First-principles data

| formula | case | method | remark | electrons lost by Bi according to Bader charge analysis [e] | net magnetic moment (spin) [μ_B] |
|---|---|---|---|---|---|
| extra Bi atom in OSG (SiCOH) in which one quarter of the bridges are CH2 | in the +2 charge state, mean over the most stable site of each cell | r2SCAN | the glass is a bond-switching model | 1.45 | 1 |